{"compound": "pristine Si(001)(2×1)", "system": "band of the rock of SbH2 bonded to Si (one mode per cell) at the reacting site after the step SbH3(g) → SbH2* + H* (at the two atoms of one dimer (bare Si and bare Si)), 2.4 nm² surface cell", "method": "PBEsol", "remark": "not checked against measurements; the product may have lower forms; rough, from few k-points", "infrared intensity per cell, sum of the two in-plane polarizations [km/mol]": 19}
{"compound": "α-cristobalite SiO2(101) with 4.9 single silanols per nm²", "system": "band of the bend of CH bonded to two C and Hf (mixed with the Si-O stretch of OH bonded to Si; the 5th highest in wavenumber of 6 such; 2 modes per cell) at the reacting site after the step O-H* + HfCp(NMe2)3 → O-Hf(C5H5)(NMe2)2* + HNMe2, 1.6 nm² cell", "method": "r2SCAN+rVV10", "remark": "not checked against measurements; the product may have lower forms", "IIR per cell (E ⊥ surface) [km/mol]": 59}
{"compound": "β-Si3N4(0001) surface terminated with 6.0 NH2 and 6.0 NH per nm²", "system": "band of the antisymmetric N-H stretch of NH2 bonded to Mo (mixed with the antisymmetric N-H stretch of NH2 bonded to Si; one mode per cell) at the reacting site after the step N-MoF5* + NH3 → N-MoF4(NH2)* + HF (earlier: MoF6 binds at N-H and loses F as HF; one surface proton had also moved), 1.5 nm² surface cell", "method": "PBEsol", "remark": "not checked against measurements; the product may have lower forms", "IIR per cell (E ⊥ surface) [km/mol]": 11}
{"compound": "clean Si0.5Ge0.5(001)-2×1", "system": "band of the Si-Si stretch of SiH bonded to two Cl and Si (mixed with the motion of the slab's own bonds; symmetric Si-Cl stretch of Cl bonded to Si; one mode per cell) at the reacting site after the step SiH2Cl2(g) → SiHCl2* + H* (at the two atoms of one dimer (bare Si and bare Si)), 2.5 nm² surface cell", "method": "r2SCAN+rVV10", "remark": "not checked against measurements; this method's intensities are noisy on Si and Ge, and weak ones by twofold or more; the product may have lower forms", "IIR per cell (E ⊥ surface) [km/mol]": 5.5}
{"compound": "fluorinated monoclinic HfO2(-111), with 18.3 F per nm²", "system": "band of the antisymmetric Hf-F stretch of F bonded to three Hf (mixed with the Hf-F stretch of F bonded to two Hf; 3 modes per cell), 1.3 nm² surface cell", "method": "rev-vdW-DF2", "remark": "not checked against measurements", "IIR per cell (E ⊥ surface) [km/mol]": 4.7}
{"compound": "AlN(0001) with NH3 on one quarter of the topmost Al atoms and NH2 on all the others", "system": "band of the scissor of NH2 bonded to Al (the higher in wavenumber of 2 such; 2 modes per cell), 1.0 nm² surface cell", "method": "rev-vdW-DF2", "remark": "not checked against measurements; the slab has an unscreened polarization field", "IIR per cell (E ⊥ surface) [km/mol]": 0.0}
{"compound": "otherwise H-covered Ge(001)-2×1", "system": "band of the rock of GeH3 bonded to Ge (2 modes per cell) at the reacting site before the step GeH3* → GeH* + H2(g) (at the two atoms of one dimer (Ge-GeH3 and Ge-H)), 2.6 nm² cell", "method": "PBEsol", "remark": "not checked against measurements", "IIR per cell (E ⊥ surface) [km/mol]": 0.7}
{"compound": "hydroxylated α-Al2O3(0001) (15.3 bridging OH/nm²)", "system": "band of the wag of SiH2 bonded to Cl and O (mixed with the scissor of SiH2 bonded to Cl and O; bend of OH bonded to two Al; one mode per cell) at the reacting site after the step O-H* + SiH2Cl2 → O-SiH2Cl* + HCl, 1.4 nm² surface cell", "method": "rev-vdW-DF2", "remark": "not checked against measurements; the product may have lower forms", "IIR per cell (E ⊥ surface) [km/mol]": 11}
{"compound": "bare Ru(0001)", "system": "band of the rock of CH3 bonded to Ru and Si (mixed with the rock of CH3 bonded to Si; the highest in wavenumber of 3 such; one mode per cell) at the reacting site before the step Cl* + SiMe3* → SiMe3Cl (earlier: SiMe3Cl dissociates at its bond to Cl), 1.0 nm² cell", "method": "rev-vdW-DF2", "remark": "not checked against measurements", "IIR per cell (E ⊥ surface) [km/mol]": 33}
{"compound": "pristine Cu(111)", "system": "band of the C-H stretch of CH bonded to two C and Cu (one mode per cell) at the reacting site after the step aniline → NHPh* + H* (aniline dissociates at a bond to H), 0.9 nm² surface cell", "method": "r2SCAN+rVV10", "remark": "not checked against measurements; the product may have lower forms", "IIR per cell (E ⊥ surface) [km/mol]": 0.2}
{"compound": "pristine Mo(110)", "system": "band of the scissor of CH2 bonded to C and S (one mode per cell) at the reacting site after the step EtSH → SEt* + H* (EtSH dissociates at a bond to H), 1.1 nm² surface cell", "method": "PBEsol", "remark": "not checked against measurements; the product may have lower forms", "IIR per cell (E ⊥ surface) [km/mol]": 0.6}
{"compound": "(0001)-oriented SiC (4H polytype) with one hydrogen atom bonded to each uppermost silicon atom", "system": "band of the Si-H stretch of SiH bonded to three C (the higher in wavenumber of 2 such; 2 modes per cell) at the reacting site after the step Si-H* + HfCl4 → Si-HfCl3* + HCl, 1.0 nm² surface cell", "method": "PBEsol", "remark": "not checked against measurements; the product may have lower forms; rough, from few k-points", "infrared intensity per cell, sum of the two in-plane polarizations [km/mol]": 0.7}